{"compound": "amorphous Ga-Zn oxide (Ga:Zn = 1:2)", "system": "Ga atom (bonded to 4 O; 3.18 Å from the defect) at an O vacancy (charge +2; the missing O was bonded to 3 Zn; nearest metals Zn at 2.1 Å, Zn at 2.7 Å, Zn at 2.7 Å, Ga at 3.2 Å and Zn at 3.3 Å)", "method": "DFT (r2SCAN)", "remark": "such values missed their lab check; a learned potential made the glass; includes a lasting rearrangement of the glass", "⁷¹Ga NMR quadrupolar coupling parameter C_Q [MHz]": -13.4, "electric field gradient asymmetry parameter": 0.88}
{"compound": "amorphous Ga-Zn oxide (Ga:Zn = 2:1)", "system": "Ga atom (neighbours O at 1.83, 1.87 and 1.92 Å; H at 1.65 Å; nearest metal Ga at 3.09 Å; 1.62 Å from the defect) at an O vacancy holding one H (charge -1; as H on metal; the missing O was bonded to 2 Ga and 2 Zn; nearest metals Ga at 1.6 Å, Ga at 2.1 Å, Zn at 2.4 Å, Zn at 3.3 Å and Zn at 3.4 Å)", "method": "HSE06 on r2SCAN geometries", "remark": "such values missed their lab check; a learned potential made the glass; metals trap two of the electrons; includes a lasting rearrangement of the glass", "⁷¹Ga NMR quadrupolar coupling parameter C_Q [MHz]": 13.2, "electric field gradient asymmetry parameter": 0.85}
{"compound": "amorphous In-Ga-Zn-O (In:Ga:Zn = 1:2:1)", "system": "Ga atom (bonded to 4 O at 1.82 to 1.92 Å), defect-free, quenched sample 5", "method": "DFT (r2SCAN)", "remark": "such values missed their lab check; a learned potential made the glass", "⁷¹Ga NMR quadrupolar coupling parameter C_Q [MHz]": 22.5, "electric field gradient asymmetry parameter": 0.40}
{"compound": "a-GaZnO (Ga:Zn = 1:1)", "system": "Ga atom (bonded to 4 O; 3.99 Å from the defect) at interstitial H (charge -1; as H on metal; nearest metals Ga at 1.5 Å, Zn at 2.1 Å, Ga at 2.7 Å, Zn at 2.9 Å and Ga at 3.1 Å)", "method": "HSE06 on r2SCAN geometries", "remark": "such values missed their lab check; a learned potential made the glass; usually not the lowest form at this charge; includes a lasting rearrangement of the glass", "⁷¹Ga NMR quadrupolar coupling parameter C_Q [MHz]": 11.4}